Simulation summary

We ran PBEsol on HSE06 geometries on Si on C's site next to vanadium (V, which isn't a vacancy) on Si's site in 4H-SiC [P63mc] (4H polytype, charge +2, spin 1/2, on the hexagonal site of C and the hexagonal site of Si, about Cs symmetry, nucleus: C with 4 Si at 1.86 to 1.89 Å, 4.03 Å from the atom with the most spin) and found that its A_iso(¹³C) is 6.56 MHz, its dipolar ¹³C hyperfine coupling constant T (A∥ = a_iso + 2T) is 1.10 MHz and its N↑ − N↓ in the atom's Voronoi cell is 0.009 electrons.
When the magnesium-hydrogen pair (Mg_C–H_i) in cubic C [Fd-3m] (charge +1, spin 1, about C3v symmetry, nucleus: C with 3 C at 1.47 to 1.53 Å and 1 Mg at 1.83 Å, with the most spin, mean of 3 alike) is calculated with DFT-HSE06, the A_iso(¹³C) is 29.1 MHz, the dipolar ¹³C hyperfine coupling constant T (A∥ = a_iso + 2T) is 25.1 MHz, the N↑ − N↓ in the atom's Voronoi cell is 0.403 electrons, the local s-channel spin population (PAW-sphere projection) is 0.017 electrons and the site-projected net spin of p character (PAW sphere) is 0.270 electrons.